First-principles data

According to HSE06@PBE, Mg5ZnO6 (P-6m2) has a calculated electronic band gap of 4.46 eV. At the r²SCAN level, PrAu2Cd (Fm-3m) (+2.25% biaxial strain in the (001) plane) (remark: not the ground state) shows a calculated electronic band gap of 0.00 eV.